Calculated properties

compound, symmetry, case, expt., theory, result
Ti5Cu3Ga2, P3m1, -, -, PET-OMat-S (machine-learned potential), lowest zone-center optical phonon frequency (negative if imaginary) 33.41 cm-1
CsScO2, R-3m, -, -, DFT-PBEsol, computed smallest valence-to-conduction band gap at the same k-point 2.636 eV
ZnPbSn2O6, R3, -, -, MACE-MPA-0 (machine-learned potential), heat of formation -1.55 eV atom⁻¹
MnNi6Sn, P4/mmm, -, -, SevenNet-l3i5 (machine-learned potential), bulk modulus B0 170 GPa
A15 V3Sn, -, -, "band gap 0 eV (A15, a metal, no gap)", PBEsol+SOC, computed Eg 0.00 eV
Hg3S2Se, P6_3mc, under biaxial strain of +1% in the (0001) plane, -, MS0, average volume per atom 27.4 Å³/atom
Ni5Ag3, Fmmm, -2.4% uniaxial strain along [100], -, DFT-r2SCAN, computed Eg 0.00 eV
MoTlBr6, Fm-3m, -, -, DFT-r2SCAN, crystal density 3.412 g/cm^3; mean nearest-neighbour distance 2.592 angstrom; a-axis length 11.49 angstrom; mean radius of the first coordination shell around the bromine site 2.499 angstrom